Computed values

Formula  Space group  Case  Theory  Remark  Result  expt.
InGa5AlAs7  R3m  -  HSE06  -  calculated largest eigenvalue gap in the neighborhood of the Fermi level 1.044 eV; calculated HOMO-LUMO gap 1.044 eV  -
bunsenite (NiO)  -  point defect Sb$_{Ni}$, 1 in 16  r2SCAN  not the ground state; doubtful: two programs disagree under PBEsol  density of states within about 0.4 eV of the Fermi energy 0.227 states/eV per atom; total spin magnetic moment of the cell 28.98 μB; maximum spin magnetic moment on a single atom 1.638 μB  -
CdSnWO6  P42nm  (100) surface, 7.3 Å film  HSE06  -  mean nearest-neighbour distance 1.905 angstrom; slab thickness d between the centres of the outermost atoms 7.486 angstrom; shortest interatomic contact 1.762 angstrom  -
rhombohedral Rh$_{2}$NiAl$_{4}$ (0001)  R-3m, #166  6.7 Å film  HSE06  doubtful: it includes the strain energy of another functional's geometry  γ$_{surf}$ 1.67 J/m2  -
triclinic NaAgCl$_{6}$  P-1, #2  point defect Na$_{i}^{0}$, 32-atom cell, from the pure elements  rVV10  -  formation enthalpy -3.41 eV  -
ScTaCo2Bi2  Pmn21  (010) surface, 8.6 Å film  HSE06  -  γ$_{surf}$ 1.85 J/m2  -
orthorhombic ScMo$_{2}$Al$_{2}$In$_{2}$  Imm2, #44  -  HSE06  -  density of states within about 0.4 eV of the Fermi energy 0.394 states/eV per atom; G$_{VRH}$ 74.19 GPa; E$_{Hill}$ 188.1 GPa; highest phonon frequency at q = 0 for the cell used in the calculation 340.9 1/cm; ΔH$_{mix}$ relative to ScMo$_{2}$Al$_{4}$ (I4/mmm) and ScMo$_{2}$In$_{4}$ (I4/mmm) 42.93 meV/atom; Hill-averaged Poisson ratio 0.268  -
tetragonal Sc$_{3}$In$_{2}$Al  P4/mmm, #123  point defect Sc$_{In}^{0}$, 24-atom cell  HSE06  -  density of states within about 0.4 eV of the Fermi energy 0.608 states/eV per atom  -
orthorhombic Al$_{3}$B$_{2}$As$_{5}$ (100)  Imm2, #44  5.6 Å film  GAM  -  workfunction 5.00 eV  -
monoclinic CdHg$_{7}$S$_{4}$Se$_{4}$  Pm, #6  point defect Ag$_{Hg}$ (site 4 of 7), 1 in 14  r2SCAN  -  cell length a 7.418 angstrom; length of lattice vector b 4.228 angstrom; cell length c 14.19 angstrom; ⟨d$_{NN}$⟩ (dopant site, 4-fold coordination) 2.569 angstrom; volumetric strain based on volume per atom -0.920 %  -
V2O5  Cc  neutral H interstitial, 28-atom cell  optB86b-vdW+U  -  calculated largest eigenvalue gap in the neighborhood of the Fermi level 1.303 eV; calculated HOMO-LUMO gap 0.417 eV  undoped V2O5 (orthorhombic, Pmmn): optical gap = 2.2 eV (single crystal, optical absorption edge)
tetragonal Y$_{2}$AgCu$_{4}$Ga$_{3}$  P-4m2, #115  point defect V$_{Y}^{0}$, 30-atom cell  HISS  -  density of states within about 0.4 eV of the Fermi energy 0.390 states/eV per atom  -